DFT results

formula  symmetry  system  method  remark  result  observed
Ce3Nd2O9  I-4m2  -  DFT-r2SCAN  -  bulk modulus 148 GPa  -
PtGeS  Pmn21  -  Slack's formula on r²SCAN's elastic constants  -  lattice thermal conductivity at 300 K by Slack's formula 13.0 W/(m K)  -
palladium monotelluride  P4/nmm  -  DFT-r2SCAN  -  net moment 0.00 μB/atom  -
Mg(BF4)F  C2/c  -  r²SCAN+rVV10  -  net moment 0.00 μB/atom  -
LiTiRhSn  F-43m  -  an independent-particle absorption spectrum (r²SCAN, shifted to HSE06's gap)  by direct transitions alone, 0.46 eV above the indirect gap  photon energy at which absorption reaches 1 per μm 2.08 eV  -
RbTlSb2Te4  R-3m  -  derived from perturbation theory for the dielectric response (r²SCAN)  -  largest principal refractive index 4.61; mean Born charge of Sb 6.15 e  -
TlLu(SO4)2  C2/m  -  r²SCAN+rVV10  -  net moment 0.00 μB/atom  -
fluorite-type PtGa2  Fm-3m  -  linear response in PBEsol  -  electron-phonon coupling λ 0.66  -
LiMoO2  P-1  -  DFT-r2SCAN  -  volume 9.2 Å³/atom  -
NiRuP4  P21  -  DFT-r2SCAN  -  static permittivity 38.2  -
lanthanum nickel borocarbide  I4/mmm  -  DFT-r2SCAN  -  net moment 0.00 μB/atom  -
Al2Ge2O7  C2/m  -  DFT-HSE06  -  energy of formation -2.26 eV/atom  -
ScP2O6F  I-42d  -  r²SCAN, of the electrons alone, at long wavelengths  -  refractive index 1.599; birefringence 0.039  -
La2ReO5(CN)  Pm  -  r²SCAN+rVV10  -  largest atomic moment 0.63 μB; magnetisation 0.00 T; lead of parallel spins over the best other order -118 meV per magnetic atom  -
RbBe2Sb2  I4/mmm  -  DFT-PBEsol  -  phonon-limited resistivity at 300 K 34.2 μΩ cm  -
CdSn5Te6  P3m1  -  r²SCAN+rVV10  -  theoretical band gap 0.53 eV  -
Pd2Te  Fm-3m  -  DFT-r2SCAN  -  energy of formation -0.23 eV/atom  -
ThOs2Ge2  I4/mmm  -  DFT-r2SCAN  -  density 13.69 g/cm³; energy above competing phases 11 meV/atom; cohesive energy 6.48 eV/atom; states at Fermi level 0.50 per eV per atom  -
CsCuS  Cmcm  element: Cu  DFT-r2SCAN  -  lowest frequency by r2SCAN among the optical phonons at the zone's centre and the waves that double the cell -17 cm⁻¹  -
Cs3CdH5  I4/mcm  -  r²SCAN+rVV10  -  density 4.01 g/cm³; energy above competing phases -7 meV/atom; cohesive energy 2.00 eV/atom  -
Hf2SnN MAX phase  P63/mmc  -  r²SCAN+rVV10  -  net moment 0.00 μB/atom  -
TaNCl  P21/m  wavelength: 633, thickness: 10  DFT-r2SCAN  -  share of sunlight that a flat surface absorbs 70 %; transmittance of daylight through a film 10 nm thick 56 %; width of the hyperbolic range of photon energy 0.65 eV; contrast of the reflectance between polarisations at 633 nm 30 points  -
senarmontite (antimony(III) oxide)  -  -  r²SCAN+rVV10  -  static permittivity 10.0  static permittivity = 12.8 (senarmontite, at about 2 MHz)
PbMo2S4  R-3m  -  DFT-r2SCAN  -  energy of formation -0.77 eV/atom  -